Calculated properties

ordered InAs₀.₅Sb₀.₅ in P-4m2
functional: PET-OMAD-S+D3(BJ) (machine-learned potential)
Hill shear modulus: 22.26 GPa
isotropic Young's modulus in the Voigt–Reuss–Hill (VRH) scheme: 58.51 GPa
C11: 88.42 GPa
C12: 27.17 GPa
C13: 42.57 GPa
C33: 70.34 GPa